First-principles data

formula & space group & case & method & result \\
\hline
Sc2NiIn2Sn4(100) surface & Cmmm & 6.3 Å film & DFT-HSE06 & density of electronic states g(E) within roughly 0.2 eV on either side of the Fermi level 0.507 states/eV per atom \\
fluorite-type PtSn2 & Fm-3m & Pb substituting for Sn, 1 in 16 & DFT-r2SCAN & unit cell dimension a 6.501 Å; average of the 4 shortest interatomic distances from the doping site 2.903 Å; per-atom volume change ΔV/V0 0.795 % \\
L12 TiPd3 & Pm-3m & - & DFT-r2SCAN & density of electronic states g(E) within roughly 0.4 eV on either side of the Fermi level 0.816 states/eV per atom \\
ordered ZnS0.25Se0.75 & Cm & - & GW (G0W0 from PBE) & 50th-percentile optical transition energy 6.754 eV \\